Simulation summary

crystal	space group	case	theory	result
β-SnS	Cmcm	+1% biaxial strain in the (001) plane	HSE	maximum first-shell Sn–neighbour separation r_max 2.910 Å; εzz (z normal to the (001) plane) -0.518 %
Sn7S2Se2Te3	C2/m	uniaxial strain ε = -3% along [100]	GGA-PBEsol	maximum first-shell Sn–neighbour separation r_max 3.153 Å; mean ε_trans 0.562 %
PbSnS2	Amm2	-1% biaxial strain in the (001) plane	r2SCAN+rVV10	maximum first-shell Sn–neighbour separation r_max 2.526 Å; εzz (z normal to the (001) plane) 0.482 %
CdSn5Te6	C2/m	+2% (001) biaxial strain	r²SCAN	maximum first-shell Sn–neighbour separation r_max 3.247 Å; εzz (z normal to the (001) plane) -2.084 %